{"compound": "Al3Sc", "space_group": "Pm-3m", "system": "Cl migration by the interstitial mechanism, at the highest saddle for diffusion in three dimensions, Cl next to 3 Al and 2 Sc, host Al displaced off the lattice sites", "method": "r2SCAN", "vibrational energy ħω of Cl in the fixed host (lower of two modes across the path) [meV]": 42, "vibrational energy ħω of Cl in the fixed host (higher of two modes across the path) [meV]": 43}
{"compound": "HfO2 on GaAs(110)", "system": "model's 50 O atoms bonded to three Hf in the amorphous HfO2 in a stack", "method": "PBEsol on HSE06 geometries", "remark": "atoms' shifts narrowly missed their lab check; one small model of the interface", "mean initial-state O 1s binding-energy shift (relative to the mean line inside the amorphous HfO2) [eV]": -0.10, "lowest initial-state O 1s binding-energy shift (relative to the mean line inside the amorphous HfO2) [eV]": -0.57, "highest initial-state O 1s binding-energy shift (relative to the mean line inside the amorphous HfO2) [eV]": 0.46}
{"compound": "free pair of neutral strontium and thallium atoms", "system": "spin-polarized (unrestricted), lowest state found", "method": "scalar-relativistic r2SCAN", "expectation value of S² (2.4 Å apart)": 3.76, "expectation value of S² (2.6 Å apart)": 3.76, "expectation value of S² (2.8 Å apart)": 3.76, "expectation value of S² (3 Å apart)": 1.09}
{"compound": "4H-SiC", "system": "Sr substitutional on Si, 4H structure, k site of the Si sublattice, defect charge -2, 1e20 defects per cm³, phonon-carrier scattering excluded", "method": "HSE06 (partly with r2SCAN force constants) + T-matrix and Boltzmann transport", "remark": "the same calculation in r2SCAN missed its lab check on dopants that give free carriers; the defect's scattering is probably a little low; may not be converged in the phonon mesh; from a small supercell, whose images affect the defect strongly", "lattice thermal conductivity at 300 K (perpendicular to c) [W/(m K)]": 154, "lattice thermal conductivity at 300 K (along c) [W/(m K)]": 133}
{"compound": "Ir", "space_group": "Fm-3m", "system": "Cl–vacancy complex, exposed to Cl₂ gas at 1 bar, equilibrium vacancy population, compound formation suppressed", "method": "RPBE on rescaled r2SCAN geometries", "remark": "not checked against measurements", "log10 of the solubility in Cl atoms per host atom (100 °C)": -64.5, "log10 of the solubility in Cl atoms per host atom (400 °C)": -37.3, "log10 of the solubility in Cl atoms per host atom (800 °C)": -24.6}
{"compound": "formation of neutral [Pb(HO₂)(OH)(H₂O)₂] from [Pb(HO₂)(H₂O)₅]⁺ in aqueous solution with release of H⁺ and 2 H₂O", "system": "ligand, in any protonation state: peroxide", "method": "PBE0-D3(BJ)/SMD//B3LYP-D4 with 12 explicit outer waters", "remark": "the same calculation in ωB97M-V/SMD missed its lab check; the method's mean absolute error on like measurements is 2.2 log units", "pKa at 25 °C": 4.9}
{"compound": "MoF₃(NH₂) + F⁺ + 2e⁻ channel in the electron ionization of gas-phase MoF₄(NH₂)", "method": "B2GP-PLYP-D3(BJ)//ωB97X-D3(BJ)", "remark": "not checked against measurements", "thermochemical threshold energy at 0 K [eV]": 22.02}
{"compound": "gaseous FeI(CO)4", "system": "name: tetracarbonyliodoiron", "method": "ωB97M-V//ωB97X-D3(BJ)", "change in the cation's energy on relaxing from the neutral's geometry [eV]": -0.22, "change in the anion's energy on relaxing from the neutral's geometry [eV]": -0.60}
{"compound": "amorphous 1:3:2 indium-gallium-zinc oxide", "system": "Ga atom (bonded to 5 O; 3.40 Å from the defect) at an O vacancy (charge +2; the missing O was bonded to 2 In and 1 Zn; nearest metals In at 2.2 Å, In at 2.5 Å, Zn at 2.7 Å, Ga at 3.4 Å and Ga at 3.5 Å)", "method": "LAK on r2SCAN geometries", "remark": "such values missed their lab check; a learned potential made the glass; includes a lasting rearrangement of the glass", "quadrupole coupling C_Q of ⁷¹Ga [MHz]": -20.3}
{"compound": "wurtzite GaN", "space_group": "P63mc", "system": "Ge on N's site, charge -1, atom: N with 4 Ga at 1.91 to 1.97 Å, 3.3 Å from the defect", "method": "PBEsol ΔSCF on r2SCAN geometries", "remark": "such values missed their lab check", "core-level N 1s binding-energy shift (relative to the perfect crystal) [eV]": -0.56}
{"compound": "the reaction CHC* + O* → C2* + OH* on Ru(10-11)", "method": "r2SCAN+rVV10//rev-vdW-DF2", "remark": "not checked against measurements", "reaction energy (each species adsorbed separately) [eV]": 0.91}
{"compound": "gas-phase dissociative electron attachment e⁻ + GeMeF3 → GeF3⁻ + CH3", "method": "r2SCAN-D4//ωB97X-D3(BJ)", "remark": "not checked against measurements", "thermochemical threshold energy at 0 K [eV]": -0.22}